1. triclinic Be$_6$Ge$_2$SiO$_{12}$ (space group P$\bar{1}$, triclinic): r2SCAN, at 300 K with vibrations r2SCAN volume at 300 K including vibrational effects 9.33 Å3/atom